Calculated properties

ordered CaSn0.5Ge0.5 (space group P21/m, No. 11)
functional: r2SCAN meta-GGA
worst-axis resistivity scaling figure of merit ρ0 × λ: 46.9 ×10⁻¹⁶ Ω m²

Pr2O2(CN2) (space group P-3m1, No. 164)
functional: GW (G0W0 from r2SCAN)
remark: 4f levels left out
calculated direct band gap: 5.56 eV
Z_VBM: 0.78
QP weight at the CBM: 0.85

Ti3Rh4Zn (space group R-3m, No. 166)
functional: r2SCAN meta-GGA
cell volume per atom: 14.4 Å^3/atom

ScHf (space group R-3m, No. 166)
functional: r2SCAN meta-GGA
total DOS at the Fermi energy calculated with SOC: 1.07 per eV per atom
cohesive energy with SOC: 4.97 eV atom⁻¹

CsYCuBr6 (space group P1, No. 1)
functional: r2SCAN+rVV10 shifted to the HSE06 gap
refractive index n for 589 nm light polarised at 16° to the c axis: 2.11
index of refraction at 589 nm along a principal axis tilted 52° from a: 2.33
n(589 nm) at 30° from the b axis: 2.53

Ti2MoFe5B2 (space group P4/mbm, No. 127)
functional: r2SCAN meta-GGA
n(Ti 3d) per atom summed over filled states: 2.8
centroid of the occupied Ti 3d PDOS (EF = 0): -2.44 eV
n(Mo 4d) per atom summed over filled states: 5.2
centroid of the occupied Mo 4d PDOS (EF = 0): -3.68 eV
n(Fe 3d) per atom summed over filled states: 6.9
centroid of the occupied Fe 3d PDOS (EF = 0): -2.28 eV

NaMn(SO4)2 (space group C2/m, No. 12)
functional: r2SCAN+U
energy separation to the next valence band of the same spin: 0.31 eV

C15 Laves phase CeIr2
functional: r2SCAN meta-GGA
average Bader charge of Ce: 1.47 e
average Bader charge of Ir: -0.74 e